uncovered (0001) face of ruthenium, band of the rock of CH3 bonded to three Ru (the higher in wavenumber of 2 such; one mode per cell) at the reacting site after the step InMe3 → InMe2* + Me*, 1.0 nm² cell by rev-vdW-DF2 (remark: not checked against measurements; the product may have lower forms) -> IR band intensity per simulation cell (electric field along the surface normal) 0.0 km/mol
bare InAs(110) surface, band of the rock of CH3 bonded to N (the lower in wavenumber of 2 such; 3 modes per cell) at the reacting site after the step SiMe3(NMe2) → SiMe3* + NMe2*, 1.6 nm² cell by r2SCAN+rVV10 (remark: not checked against measurements; the product may have lower forms) -> IR band intensity per simulation cell (electric field along the surface normal) 0.7 km/mol
α-cristobalite SiO2(101) with 4.9 single silanols per nm², band of the rock of CH3 bonded to C (mixed with the rock of CH2 bonded to C and N; N-C stretch of CH2 bonded to C and N; the highest in wavenumber of 7 such; one mode per cell) at the reacting site after the step O-H* + Hf(NEt2)4 → O-Hf(NEt2)3* + HNEt2, 1.6 nm² cell by r2SCAN+rVV10 (remark: not checked against measurements; the product may have lower forms) -> IR band intensity per simulation cell (electric field along the surface normal) 2.4 km/mol
monoclinic HfO$_{2}$(001) surface after amination, with 3.8 bridging NH$_{2}$ per nm² and 3.8 bridging OH per nm², band of the bend of OH bonded to two Hf and Mo (the lower in wavenumber of 2 such; 2 modes per cell) at the reacting site after the step N-H* + MoO2Cl2 → N-MoO2Cl* + HCl, 1.1 nm² cell by r2SCAN+rVV10 (remark: not checked against measurements; the product may have lower forms; less sure, as it couples to atoms that were held) -> IR band intensity per simulation cell (electric field along the surface normal) 22 km/mol